{"compound": "Pd2Al", "space_group": "I4/mmm", "system": "(001)-oriented surface, film 14.8 angstroms in thickness", "method": "DFT (PBEsol)", "work function [eV]": 4.88}
{"compound": "Hf2AsP", "space_group": "P63/mmc", "system": "(11-20)-oriented surface, film 7.4 angstroms in thickness", "method": "DFT (PBEsol)", "work function [eV]": 4.11}
{"compound": "Y3C2", "space_group": "P-3m1", "system": "(11-20)-oriented surface, film 3.6 angstroms in thickness", "method": "r2SCAN meta-GGA", "work function [eV]": 2.06}
{"compound": "BaMg3Ga2", "space_group": "C2/m", "system": "(100)-oriented surface, film 7.7 angstroms in thickness", "method": "HSE06 hybrid DFT", "work function [eV]": 3.14}
{"compound": "MgTi2Mo", "space_group": "P4/mmm", "system": "(110)-oriented surface, film 11.4 angstroms in thickness", "method": "optPBE-vdW", "work function [eV]": 4.36}
{"compound": "Ir4RhAl5", "space_group": "P4/mmm", "system": "(110)-oriented surface, film 8.5 angstroms in thickness", "method": "r2SCAN meta-GGA", "work function [eV]": 5.13}
{"compound": "IrCo3Ni", "space_group": "R3m", "system": "(11-20)-oriented surface, film 3.8 angstroms in thickness", "method": "r2SCAN meta-GGA", "work function [eV]": 4.37}
{"compound": "Mg2Rh6C", "space_group": "Fm-3m", "system": "(111)-oriented surface, film 18.1 angstroms in thickness", "method": "r2SCAN+D3(BJ)", "work function [eV]": 4.68}
{"compound": "Sc3Ir2Zn", "space_group": "P4/mmm", "system": "(110)-oriented surface, film 9.0 angstroms in thickness", "method": "SG4", "work function [eV]": 3.82}
{"compound": "LaAu2ZnGa", "space_group": "I-4m2", "system": "(100)-oriented surface, film 8.6 angstroms in thickness", "method": "r2SCAN+SOC", "work function [eV]": 3.78}
{"compound": "HfZr2Se3Te3", "space_group": "Cm", "system": "sheet, 2 layers", "method": "DFT-LDA", "work function [eV]": 5.24}
{"compound": "BaAg3In", "system": "film with its surfaces parallel to the (100) planes, thickness ≈ 8 Å, Au substituted for the outermost Ag", "method": "HSE06 hybrid DFT", "work function [eV]": 3.54}
{"compound": "Mg8Ag2In", "space_group": "Imm2", "system": "(010) surface, 14.2 Å film", "method": "DFT (PBEsol)", "work function [eV]": 3.65}
{"compound": "Sc2NiIn2Sn4", "space_group": "Cmmm", "system": "(100)-oriented surface, film 8.5 angstroms in thickness", "method": "r2SCAN meta-GGA", "work function [eV]": 4.26}
{"compound": "YNiAl3", "space_group": "Pnma", "system": "(010)-oriented surface, film 4.0 angstroms in thickness", "method": "rev-vdW-DF2", "work function [eV]": 3.97}
{"compound": "CaNbB4", "space_group": "P6/mmm", "system": "(11-20)-oriented surface, film 7.7 angstroms in thickness", "method": "DFT-LDA", "work function [eV]": 3.48}